DFT results

compound	space group	system	theory	remark	result
beta-Si3N4	P63/m, hexagonal	H_i–H_i complex, overall spin moment 1 μB when the defect charge is -1, 0 μB when it is -2, metastable arrangement when it is -2	HISS	one charge is never the lowest (negative U); the pair isn't bound at some charges; this method missed its lab check	(-/2-) charge transition level above the VBM 6.10 eV; (-/2-) charge transition level below the CBM 0.52 eV
an N vacancy near the interface of Si3N4 on the polar faces of Al0.25Ga0.75N	-	5.9 Å into the Al0.25Ga0.75N from interface 2, the N face, (000-1), of Al0.25Ga0.75N against Si3N4, at a site bonded to 2 Al + 2 Ga	HSE06 hybrid DFT	one site in one model	total spin moment in charge state -1 0.00 μ_B; shortest distance between neighboring atoms across the vacancy, Al-Ga, charge state -1 2.92 Å
NbSi2	P6222, hexagonal	Ir_Nb defect	optB86b-vdW on r2SCAN geometries	not checked against measurements	defect formation energy of dissolved Ir, chemical potentials fixed by bulk Ir and bulk Nb 1.22 eV
amorphous In-Zn-O with In:Zn = 1:3	-	O atom (bonded to 2 In and 2 Zn; 3.09 Å from the defect) at an O vacancy holding one H (charge -1; as H on metal; the missing O was bonded to 1 In and 3 Zn; nearest metals In at 1.5 Å, Zn at 1.8 Å, Zn at 1.9 Å, Zn at 2.2 Å and In at 3.3 Å)	r2SCAN meta-GGA	not checked against measurements; a learned potential made the glass; it may ionize in a larger cell; metals trap two of the electrons, and in HSE06 such forms are almost never as stable as charge +1; without the cell's charged background, about 0.2 eV higher per unit of positive charge; with the core hole its sign may differ	O 1s XPS binding energy shift (initial-state approximation) referenced to the mean of all O sites in the defect-free film 0.10 eV; initial-state ΔBE(O 1s) vs. the same atom without the defect -0.06 eV
luzonite Ga0.75Al0.25As	P-43m, cubic	Si_i defect, alloy with an ordered atomic arrangement	r2SCAN with HSE06 band edges	a lower state may be missing	zero-phonon line (ZPL) for electron capture at q = +1 0.95 eV
decomposition of surface-bound MoO2F2 to surface-bound MoO2F and F on Mo(110) with 10.7 coadsorbed NH per nm²	-	supercell area of 1.12 nm²	RPBE//rev-vdW-DF2	the barrier may be too high, as the path starts above the reactants' lowest state; the layer rearranges into a higher form than its reference, and a lower one may exist	ETS relative to the gas-phase reactant 0.05 eV; ΔETS relative to the clean surface (gas-phase reference for both) 2.07 eV
H_i in a-In-Ga-Sn-O (In:Ga:Sn = 4:1:1)	-	mean of the samples	r2SCAN meta-GGA	a learned potential made the glass; not checked against measurements; the RPA puts such levels lower in energy; some of its traps are shallow in r2SCAN, and may ionise in a larger cell	E_CBM − ε(+1/-1), each charge state in its own ground-state site -1.00 eV
amorphous 2:3:1 indium-gallium-zinc oxide	-	Ga atom (bonded to 4 O; 3.94 Å from the defect) at an O vacancy with one H 2.9 Å away (charge -1; as H on metal; the missing O was bonded to 2 In and 2 Ga; the metals nearest to the vacant site are Zn at 0.9 Å, In at 2.2 Å, In at 2.4 Å, Ga at 2.6 Å and Zn at 3.4 Å)	LAK on r2SCAN geometries	such values missed their lab check; a learned potential made the glass; metals trap two of the electrons, and in HSE06 such forms are almost never as stable as charge +1; the sign means little, as η is near 1	quadrupole interaction constant C_Q of the ⁷¹Ga nucleus -11.8 MHz
ordered Ga0.75Al0.25P	P-43m, cubic	Pd_Al defect, alloy with an ordered atomic arrangement	DD-RSH-CAM	-	max. stable charge state q 1 e
threefold-coordinated Si atom bonded to two Si and one O, close to the HfO2/Si(001) interface	-	0.4 Å into the Si from interface 1, the upper (001) face of Si against HfO2, total charge -1, reaction: Si-H + H in a bond of the channel → bare Si + H2	HSE06 + transition-state theory with a kT/h prefactor	one path at one site in one model; the bonds that change differ from those named; this method missed its lab check	lg(kf/s⁻¹), ZPE-corrected, at 125 °C 0.6; lg(kf/s⁻¹), ZPE-corrected, at 400 °C 5.8; log10 of the ZPE-corrected reverse rate constant in s⁻¹ at 125 °C 7.0; log10 of the ZPE-corrected reverse rate constant in s⁻¹ at 400 °C 9.7
β-Ga2O3 (C2/m) with La on 1.67% of the Ga sites (6.3×10²⁰ cm⁻³)	-	periodic array of neutral dopants, site beside 6 O, at the undoped r2SCAN lattice, no spin-orbit coupling	TASK on r2SCAN geometries	not checked against measurements	mean energy of the La f level in the conduction band (above the valence band edge) 7.60 eV; bottom of the La f level in the conduction band (above the valence band edge) 7.16 eV; top of the La f level in the conduction band (above the valence band edge) 8.00 eV; filling of the La f level in the conduction band 0.0 %; share on La of the La f level in the conduction band 56 %
amorphous In-Ga-Zn oxide (In:Ga:Zn = 10:1:1)	-	In atom (with a share of the trapped electrons; neighbours O at 2.07, 2.15 and 2.34 Å; H at 2.00 Å; nearest metal In at 2.92 Å; 1.66 Å from the defect) at an O vacancy with one H 2.1 Å away (charge -1; as H on metal; the missing O was bonded to 3 In and 1 Zn; the metals nearest to the vacant site are In at 1.6 Å, In at 1.8 Å, Zn at 2.4 Å, In at 2.8 Å and In at 3.5 Å)	r2SCAN ΔSCF	not checked against measurements; a learned potential made the glass; it may ionize in a larger cell; metals trap two of the electrons, and in HSE06 such forms are almost never as stable as charge +1; without the cell's charged background, about 0.2 eV higher per unit of positive charge	EB(In 3d) − ⟨EB(In 3d, defect-free film)⟩ -0.44 eV
argutite (GeO2)	-	Si_O defect	HSE06 hybrid DFT	an unsure finite-size correction; the host's gap may be too narrow	(6+/4+) charge transition level above the VBM 1.60 eV; (6+/4+) charge transition level below the CBM 2.18 eV
bare monoclinic ZrO2(-111)	-	S atom (bonded to H and C, and to Zr of the surface; donating an H bond to O) of intact adsorbed MeSH, coverage 0.75 per nm²	r2SCAN ΔSCF on r2SCAN+rVV10 geometries	its lab check passed, but had no case like this; at best metastable, as a reacted form is lower	binding energy Eb of the sulfur 2p3/2 level with respect to the vacuum level of the surface without adsorbates (calibrated to one measured line) 168.55 eV
tetragonal TiSrO3	-	Cr_Ti defect, charge +1, spin 1/2, about C1 symmetry, nucleus: O with 1 Ti at 1.83 Å, 1 Cr at 2.11 Å and 4 Sr at 2.70 to 2.77 Å, 2.11 Å from the atom with the most spin	HSE06 hybrid DFT	some of the distortion may be the host's own	¹⁷O isotropic hyperfine coupling constant -1.15 MHz; anisotropic ¹⁷O hyperfine coupling constant b (A∥ = a + 2b) -1.67 MHz; e²qQ/h for ¹⁷O -1.89 MHz; ηQ 0.26; atomic spin population (Voronoi partitioning) 0.008 electrons; p-projected spin magnetization within the atom's PAW sphere 0.002 electrons
individual Zn adatom on a bare (-111)-oriented monoclinic HfO2 substrate	-	-	transition-state theory on HSE06//r2SCAN+rVV10 with r2SCAN+rVV10's prefactor	the same calculation in r2SCAN+rVV10 missed its lab check on barriers; only a scale, as the barrier is under 3 kT	Γ_hop per path in the second easiest direction at 250 °C 2.3e+12 s⁻¹; Γ_hop per path in the second easiest direction at 400 °C 3.9e+12 s⁻¹